Ti2SiC (No. 123)
functional: RPA@r2SCAN
remark: doubtful: the cell and its end members may not have kept one structure
energy of mixing from TiC and TiSi in the Fm-3m structure: 443.7 meV/atom